Calculated properties

Q: What does r2SCAN give for La6Mg5Sc (Cmmm, #65)?
A: The La 5d orbital occupancy per atom is 2.7, the band center ε_5d − E_F of occupied La states is -1.10 eV, the La 4f orbital occupancy per atom is 0.1, the band center ε_4f − E_F of occupied La states is -0.63 eV, the Sc 3d orbital occupancy per atom is 1.6 and the band center ε_3d − E_F of occupied Sc states is -0.86 eV.

Task: estimate the r2SCAN result for GaIr2Zn3 (C2/c, #15).
Answer: Fermi-level DOS projected onto Ir 5d orbitals (per eV per Ir atom) 0.58, Fermi-level DOS projected onto Zn 3d orbitals (per eV per Zn atom) 0.014, Fermi-level DOS projected onto Ga 4s orbitals (per eV per Ga atom) 0.068 and Fermi-level DOS projected onto Ga 4p orbitals (per eV per Ga atom) 0.33